Simulation summary

Compound; Space group; System; Method; Remark; Result; experimental value
SnWO₅; Cm, monoclinic; at 2.5 GPa; PBE0@PBE; -; theoretical band gap Eg 4.77 eV; -
CdInAlO4; R3m; +2% uniaxial strain along [11-20]; PBEsol; -; "a-axis lattice constant 3.317 Å; cell length c 26.86 Å; theoretical density 6.110 g/cc; average nearest-neighbor distance 1.994 Å; shortest bond length from Al to its first coordination sphere 1.841 Å; distance from Al to its farthest first-shell neighbor 1.937 Å"; -
TiMoCo4; F-43m; -; PET-OMat-S (machine-learned potential); -; lowest zone-center optical phonon frequency (negative if imaginary) -75.23 1/cm; -
InGaN2; P3m1; -; SevenNet-0 (machine-learned potential); without LO-TO splitting; highest optical phonon frequency at Γ 633 1/cm; -
ordered Sn₀.₂₅Si₀.₇₅O₂; C2, monoclinic; -; LDA; -; "directionally averaged hole effective mass (harmonic mean) 2.423 m0; modulus of rigidity (Hill average) 22.10 GPa; E_VRH 52.16 GPa"; -
ordered CaSn₀.₅Ge₀.₅F₄; P4mm, tetragonal; -; HSE06@PBE; -; theoretical minimum direct band gap 4.690 eV; -
RuCoNi₂; C2/m, monoclinic; on the lattice of FeCoNi2; PBEsol; -; "density of states N(E) averaged over approximately EF ± 0.2 eV 1.487 states/eV per atom; mean Fermi speed 2.363 10⁵ m/s"; -
In2Ga3AlP6; P3m1; -; r2SCAN; -; cell volume per atom 22.1 Å³ per atom; -
stannite CuZn₂GaS₄; -; +2% uniaxial strain along [001], other dimensions held; PBE+D3(BJ); -; me* 0.15 m0; -
SrRuO3; Imma; +1.5% biaxial strain in the (001) plane; PBE; -; "a-axis lattice constant 5.651 Å; unit cell dimension b 7.995 Å; cell length c 5.589 Å; theoretical density 6.226 g/cc; average nearest-neighbor distance 2.107 Å; shortest bond length from Ru to its first coordination sphere 2.008 Å"; unstrained SrRuO3 (orthorhombic perovskite, Pnma): density = 6518 kg/m³
Sc₂ZnGeO₆; P6̄m2, hexagonal; -; rigid-ion Morse (force field); without LO-TO splitting; highest optical phonon frequency at Γ 839 1/cm; -
VSeTe; -; sheet, +1% biaxial strain in its plane; r2SCAN; -; magnetization M 0.33 μB/atom; -